| Formula | Space group | Method | Remark | Highest Γ-point phonon frequency [cm^-1] |
|---|---|---|---|---|
| monoclinic BaWF6 | C2/m, No. 12 | r2SCAN+U | has imaginary modes; without LO-TO splitting | 628 |